Task: estimate the r2SCAN+rVV10 result for the reaction AlH3* → AlH3(g) at the added Al atom (originally bonded to 5 F) on α-AlF3(01-12) with one added AlF3 unit (1.92 nm² cell) (remark: not checked against measurements).
Answer: E<sub>des</sub> of the etch product 2.40 eV

Task: estimate the r2SCAN+rVV10 result for the reaction Zr(HCOO)2* + 2 F* → Zr vacancy + ZrF2(HCOO)2(g) at a top Zr atom (originally bonded to already come out onto the surface, 6.4 Å from its site, and has 6 F) on fluorinated m-ZrO<sub>2</sub>(-111) with 18.0 F/nm² (with surface reconstruction, 1.33 nm² surface cell) (remark: not checked against measurements; includes a rearrangement of the surface; the surface has many rebuilt forms, and lower ones may exist; the surface is metastable, as it has a lower form).
Answer: E<sub>des</sub> of the etch product 3.72 eV